First-principles data

GGA-PBE gives InGaScAlO6 (Cm, #8) (remark: doubtful: the cell and its end members may not have kept one structure) a mixing enthalpy with respect to Cm InGaAl2O6 and Cm InGaSc2O6 of 63.59 meV per atom.